Bi2SbAsS4I4 [Pm, #6] | PBE+D3 (remark: doubtful: it includes the strain energy of another functional's geometry) | mixing enthalpy with respect to Pmc21 BiSbS2I2 and Pmc21 BiAsS2I2 1.405 meV/atom